Simulation summary

TaAl3 in I4/mmm, D022 structure, in compression along [110], other stresses relaxed
functional: r2SCAN
remark: past the first instability in r2SCAN
elastic strain energy per atom under a compressive strain of 14%: 482.4 meV/atom
elastic strain energy per atom under a compressive strain of 16%: 673.8 meV/atom
elastic strain energy per atom under a compressive strain of 18%: 912.6 meV/atom
elastic strain energy per atom under a compressive strain of 20%: 1206.7 meV/atom
elastic strain energy per atom under a compressive strain of 22%: 1565.3 meV/atom
elastic strain energy per atom under a compressive strain of 24%: 1998.4 meV/atom

interstitial Cu atom in the vicinity of the SiO2/Si3N4 interface, 0.5 Å into the amorphous SiO2 from interface 2, bonded to 2 N + 2 O at charge +2, bonded to 1 N + 1 O + 2 Si at charge -1, Fermi level at the VBM of amorphous Si3N4, against fcc Cu
functional: HSE06
remark: one site in one model; its depth differs with its charge; a hybrid's energy for a metal is a doubtful reference; not checked against measurements
E_f (q = +1): -0.11 eV

TaN in P-6m2, (10-10) cleavage through a layer of interstitial C, WC-type structure, 2.95 C per nm² or 1 per 4 primitive cells of the plane, neutral cell, cut between atomic planes 1.70 Å apart, with N outermost on one side and Ta on the other
functional: RPBE on rescaled r2SCAN geometries
remark: not checked against measurements; may be of another magnetic state; the clean faces are a reconstruction, which may need heat to form
relaxed ΔW_sep per C atom (bulk-to-surface E_seg, negative if embrittling): -2.28 eV
relative shift of the relaxed separation work from the pure-crystal value: -36.3 %
relaxed work of separation W_sep (both surfaces combined): 1.856 J/m²

CaF2(111), reaction Ca* + 2 F* + HI(g) → Ca vacancy + CaFI(g) + HF(g) at a top Ca atom (originally bonded to 7 F), 1.52 nm² cell
functional: RPBE//r2SCAN+rVV10
remark: r2SCAN+rVV10 missed its lab check on which materials etch
net reaction energy per atom removed: 4.45 eV